the gas-phase dissociative ionization e⁻ + MoEtCl4 → MoCl4 + C2H5⁺ + 2 e⁻ was studied in PBE0-D3(BJ)//ωB97X-D3(BJ) (remark: not checked against measurements), where its thermodynamic energy threshold E_thr at 0 K equals 9.07 eV.
The complex formed by F in an interstitial position and F in an interstitial position in indium gallium zinc oxide (InGaZnO4) (P2/m) (with its cations ordered, in its lowest form at each charge) was studied in HSE06 hybrid DFT (remark: not checked against measurements), where its formation enthalpy change ΔH_f of the defect (q = -2, E_F = E_VBM) at -1.5% hydrostatic volumetric strain equals 217 meV, its formation enthalpy change ΔH_f of the defect (q = -2, E_F = E_VBM) at +1.5% hydrostatic volumetric strain equals -227 meV, its formation energy at -2% (001) biaxial strain relative to the unstrained crystal, charge state -2, Fermi level at the valence band maximum equals 890 meV, its formation energy at +2% (001) biaxial strain relative to the unstrained crystal, charge state -2, Fermi level at the valence band maximum equals -875 meV, its change in defect formation energy at -1% strain under uniaxial stress along [100], charge state -2, Fermi level at the VBM equals 101 meV and its change in defect formation energy at +1% strain under uniaxial stress along [100], charge state -2, Fermi level at the VBM equals -95 meV.